First-principles data

## BeGa2Se4 (I-42m)
a fit to the RPA's screening (on r2SCAN's bands) results
inverse screening length: 1.22 Å⁻¹

## CuIn₂Te₃I (Cm, No. 8)
r2SCAN+rVV10 results
computed bandgap: 0.81 eV